{"formula": "amorphous SiO2 with 4.1 OH per nm²", "case": "reaction Ru(tmm)(CO)3 → Ru(tmm)(CO)2* + CO (Ru(tmm)(CO)3 = tricarbonyl(trimethylenemethane)ruthenium) at a full inhibitor layer of methanesulfonic acid (bound by MeSO3H + OH* → CH3SO3* + H2O; 3.4 per nm²), 1.45 nm² cell, gas at 10 Pa", "xc": "transition-state theory on HSE06-D3(BJ)//r²SCAN+rVV10", "remark": "not checked against measurements; from a constrained structure, not a true saddle; one patch of a glass that a learned potential made; the constraint may raise the top; the slab has a lower form; with estimated vibrations", "log10 of the forward rate constant from the adsorbed state (s⁻¹) at 250 °C": -19.8}